substrate-free HfO$_{2}$ film with a thickness of 6 cation layers, cut parallel to the (100) plane of the polar Pca21 crystal, substitutions of 2 N for 3 O on both sides, 1 per 25 Å² cell on each, polar c-axis | one-shot HSE06 on r2SCAN+rVV10 orbitals and geometries (remark: not checked against measurements; the k-mesh can miss a band edge) | EA (bulk band edge, mean of both faces): 2.76 eV
a Ge dangling bond (backed by two Si and one Ge) with added Cl near the interface of SiO2 on relaxed Si0.5Ge0.5(001), 0.9 Å into the Si0.5Ge0.5 from interface 1 | HISS (remark: one site in one model; shallow levels aren't counted; a lower structure may be missing) | charge state stable throughout the band gap of Si$_{0.5}$Ge$_{0.5}$: 0.00 e
the gas-phase dissociative ionization e⁻ + TaF4(OH) → TaF3(OH)⁺ + F + 2 e⁻ | CCSD(T)//ωB97X-D3(BJ) (remark: not checked against measurements) | thermodynamic threshold (T = 0 K): 13.02 eV
amorphous Al$_{2}$O$_{3}$ on an amorphous InGa$_{3}$Zn$_{2}$O$_{8}$ substrate, model's only O atom bonded to two Al, one In and one Zn in the amorphous Al2O3 in a stack | PBEsol on HSE06 geometries (remark: atoms' shifts narrowly missed their lab check; one small model of the interface) | initial-state contribution to the O 1s binding-energy shift, measured from the mean line inside amorphous Al$_{2}$O$_{3}$: 0.34 eV
GaN (gallium(III) nitride), Zn$_\text{Ga}$–Be$_\text{Ga}$ center, charge -1, spin 1/2, about C1 symmetry, nucleus: Be with 4 N at 1.80 to 1.83 Å, part of the defect, 1.81 Å from the atom with the most spin | PBEsol on HSE06 geometries | isotropic ⁹Be HFCC a$_{iso}$: 2.48 MHz | axial hyperfine constant (A∥ − a$_{iso}$)/2 of the ⁹Be nucleus: -0.56 MHz | quadrupole interaction constant eQV_zz/h for ⁹Be: 0.23 MHz | Voronoi spin population of the atom: 0.001 electrons
HCOO* dissociation to CO$_{2}$* + H* at the (100) surface of iridium | rev-vdW-DF2 | carbon-hydrogen distance in the activated complex (bond being broken): 1.28 angstrom | TS imaginary mode frequency with a frozen slab (absolute value): 142 cm⁻¹ | net Bader charge of the adsorbate at the transition state: -0.75 e | ΔE$_{ZPE}$‡ for the forward reaction: -0.14 eV
hexagonal La2O3 [P-3m1], vanadium (V, which isn't a vacancy) on La's site, net spin 2 μB at charge 0 and 3 μB at charge -1 | HISS (remark: such values missed their lab check) | vertical photoionization energy for electron emission from charge state -1: 3.64 eV
bare Al(111), ordered monolayer of the phosphonic acid C12H11O3P (R-PO(OH)2 → RPO3H* + ½ H2, R = biphenyl-4-yl), 4.15 molecules per nm², 2 per cell | rev-vdW-DF2 (remark: this kind of calculation missed its lab check; a proton has passed between the heads, so the equation gives their average form) | d$_{SAM}$ (top uncoated-surface atom to top adsorbate atom, excl. H): 11.1 angstrom
gallium diffusion along the Σ5 (310)[001] symmetric tilt grain boundary in fcc rhodium | r²SCAN (remark: this method missed its lab check) | ΔE$_{sub}$ of Ga relative to the most stable Ga state there: 0.00 eV | energy of the Ga_Rh–V_Rh pair relative to the most stable Ga state there: 1.25 eV | ΔE of the Ga interstitial or interstitialcy vs. the most stable Ga configuration there: 0.57 eV
(100)-oriented Si$_{0.5}$Ge$_{0.5}$ with a 2×1 surface whose dimer atoms each carry one H, etch step (*Ge)2(*GeH)SiF + HF(g) + H2O(g) → (*Ge)(*GeH)SiF2 + *GeH + H2O(g) (HF breaking the Si-Ge back bond, with H2O as the proton's relay), at the Si atom initially bonded to one F (1.61 Å) and three Ge (2.38, 2.39, 2.45 Å), 2.39 Å bond cleaved, 1.22 nm² surface cell | HSE06-D3(BJ)//r2SCAN+rVV10 (remark: not checked against measurements; one random arrangement of the alloy) | coadsorption energy E$_{coads}$ of both reactant molecules (negative = bound): -0.81 eV | overall reaction energy (isolated reactants to isolated products): -0.63 eV | final-state energy relative to the separated reactants (products still adsorbed): -0.94 eV | desorption energy of the gas-phase product: 0.31 eV
Sb$_{2}$Te$_{3}$ (antimony(III) telluride), Sb primary knock-on atom (PKA), quintuple-layer tetradymite, 6 bonded Te, 140 atoms at 0 K with the r2SCAN+rVV10 lattice, PKA direction roughly 3° from [000$\bar{1}$], 49° from pointing at a bonded neighbour, its line passing 2.3 Å from the Sb atom 4.0 Å ahead | r2SCAN molecular dynamics (remark: not checked against measurements; from the kinematics of one head-on collision with a free atom) | threshold Xe ion energy for any lasting displacement damage: 5.52 eV | E$_{min}$ of electrons to transfer E$_{d}$ (any surviving defect): 246 keV
adsorbed RuCl2(CO)3 on Ru(0001) with preadsorbed O at 10.1 atoms/nm², A = 1.59 nm² | rev-vdW-DF2 | Bader net charge Q$_{ads}$: 0.20 e | adsorption-induced work function change: -1.05 eV | highest unscaled harmonic adsorbate frequency ω$_{max}$: 2109 cm⁻¹
V2N [P-31m], C migration by the interstitial mechanism, on the way C takes a site of N and pushes that atom out, at the highest saddle for diffusion in three dimensions, C next to 6 V | r²SCAN (remark: rough, from a coarse k-mesh) | Ω$_{rel}$: 5.9 Å³
In-Ga-Zn oxide (amorphous, 1:1:4 metal atomic ratio), O atom (bonded to 1 In and 3 Zn; 2.84 Å from the defect) at an O vacancy with one H 4.2 Å away (charge -1; as H on metal; the missing O was bonded to 1 In and 3 Zn; the metals nearest to the vacant site are Ga at 1.5 Å, In at 1.8 Å, Zn at 2.5 Å, Zn at 2.6 Å and Zn at 3.3 Å) | r²SCAN (remark: not checked against measurements; a learned potential made the glass; metals trap two of the electrons, and in HSE06 such forms are almost never as stable as charge +1; without the cell's charged background, about 0.2 eV higher per unit of positive charge; with the core hole its sign may differ) | ΔE$_{B}$(O 1s, initial state) with respect to the pristine-film O average: -0.17 eV | O 1s BE shift (initial state only, same atom, defective minus pristine): -0.11 eV
Al₄Sb₃As [P4̄3m], Br at the As position, ordered alloy | HSE (remark: this charge state isn't settled) | nearest-neighbor Br-Al distance (charge state +2): 2.84 angstrom | displacement of Br from the lattice site in charge state +2: 0.03 angstrom | nearest-neighbor Br-Al distance (charge state 0): 2.54 angstrom | displacement of Br from the lattice site in charge state 0: 1.09 angstrom
molybdenum interstitial in amorphous ZrSiO$_{4}$, 0 charge state, average over supercells | r²SCAN (remark: a learned potential made the glass; charge or spin leaves the guest in some cells) | Bader charge on the molybdenum (Mo) atom at the migration transition state: 0.89 e | N↑ − N↓ at the saddle point of migration: 2 μB | distance from Mo to its nearest atom at the transition state of migration: 2.06 angstrom | network deformation energy of the glass in the activated state of the diffusion hop: 1.68 eV
hexagonal TaN (tantalum mononitride) [P$\bar{6}$m2], K dissolved, chemical potentials bounded by the elemental phases or spontaneous vacancy formation, competing compounds not considered | PBEsol on r2SCAN geometries (remark: the same calculation in r2SCAN missed its lab check; a structure wasn't relaxed in its final electronic state; this route is in doubt) | Q (V_Ta mechanism, equilibrium, Ta-rich, from the most stable site): 6.44 eV | N-rich equilibrium activation enthalpy of diffusion via V_Ta, with its most stable site as the zero of energy: 3.77 eV
SiIOC(CH3)(CHC(CH3)(O)) adsorbed on Ni/Si-terminated NiSi(010) (axes b < a < c) | rev-vdW-DF2 | length of the longest C-O bond within the adsorbed species: 1.54 angstrom | O–Si bond length in the adsorbate: 1.96 angstrom | Si–I bond length in the adsorbate: 2.51 angstrom
antipolar orthorhombic (Pbca) Hf0.5Zr0.5O2 with Ca on 6.25% of the cation sites and compensating vacancies on 3.12% of the O sites, clamped to the polar phase's (001) plane at -2% biaxial strain, in its own lowest orientation, one quasi-random Hf15Zr15Ca2O62 cell | HSE06 on r2SCAN+rVV10 geometries (remark: not checked against measurements) | computed E$_{gap}$ (counting any defect levels): 5.33 eV
reaction in water in which peracetic acid oxidizes the Si–Si bond of Si(OH)$_{3}$–SiH$_{2}$SiH$_{3}$ (a molecular model of silicon), reactants plus 3 explicit H2O, etchant conc. 1 M, multistep oxidative route | ωB97M-V/SMD//B3LYP-D4 (remark: this method missed its lab check) | relative Gibbs energy of the pre-reactive complex (25 °C, separated reactants as zero): 14.9 kJ/mol | Gibbs free energy of the first transition state (Si-O bond formation and H transfer) relative to the separated reactants at 25 °C: 64.3 kJ/mol | G$_{rel}$ of the intermediate (adduct, 25 °C, separated reactants as reference): 60.5 kJ/mol | relative Gibbs energy of TS2 at 25 °C (forming Si–O, breaking Si–Si and O–O, separated reactants = 0): 74.4 kJ/mol | relative free energy of the product complex (PC) at 25 °C, with the sum of the isolated reactants set to zero: -526.6 kJ/mol
C on O's site with added H near the interface of amorphous Al2O3 on amorphous InGaZnO4, 2.8 Å into the amorphous InGaZnO4 from interface 1 | r²SCAN (remark: one site in one model; includes a wider rearrangement of the stack; an unsure charge correction; the passivant doesn't stay bonded at the defect; its depth differs with its charge; not checked against measurements) | binding energy with respect to atomic H (positive = exothermic binding) at E$_{F}$ = E$_{V}$ of amorphous InGaZnO$_{4}$: 4.36 eV | energy required to remove the H atom to a free atom, with the Fermi level at midgap of amorphous InGaZnO$_{4}$: 3.61 eV | energy gain on capture of a free H atom (positive if bound), Fermi level at the a-InGaZnO$_{4}$ conduction band minimum: 2.85 eV
Ge dangling bond with two Ge and one Si back-bond near the SiO$_{2}$/Si$_{0.25}$Ge$_{0.75}$(001) interface, the Si$_{0.25}$Ge$_{0.75}$ relaxed, 0.5 Å into the Si0.25Ge0.75 from interface 2, total charge 0, reaction: Ge• + H2O → Ge-OH + H | HISS (remark: one path at one site in one model; the released atom ends up bonded, not free; an end point may not be fully relaxed; more than one step, with one saddle converged; the path dips below its end; not checked against measurements) | reverse activation energy: 0.31 eV
zircon-type hafnium orthosilicate, Y$_\text{Hf}$, charge 0, spin 1/2, about C1 symmetry, nucleus: Si with 4 O at 1.61 to 1.66 Å, 2.91 Å from the atom with the most spin | DD-PBE0 on HSE06 geometries (remark: the defect's images may have set the spin's place; the isotropic part lacks core polarization) | isotropic hyperfine constant a(²⁹Si): 12.8 MHz | axial component b of the ²⁹Si hyperfine tensor (A∥ = a + 2b): -0.54 MHz
porous OSG (SiCOH) network of composition Si$_{27}$C$_{18}$O$_{45}$H$_{54}$ with three Si atoms for every two methyl groups, reaction Si-CH3 + H2S → Si-SH + CH4 of one molecule with one Si-CH3 bond, at one 1.84 Å Si–C linkage selected for a low-energy saddle point, target Si bonded to 3 O and 1 C, leaving C to 3 H and 1 Si, with Si–C–X angles of 111°, 111° and 111° | r2SCAN+rVV10 (remark: this method missed its lab check on reaction energies; the glass is a bond-switching model) | change in Gibbs free energy for reaction plus byproduct release to the gas at 1 bar per gaseous species and 25 °C: -0.58 eV | change in Gibbs free energy for reaction plus byproduct release to the gas at 1 bar per gaseous species and 400 °C: -0.52 eV | change in Gibbs free energy for reaction plus byproduct release to the gas at 1 bar per gaseous species and 900 °C: -0.42 eV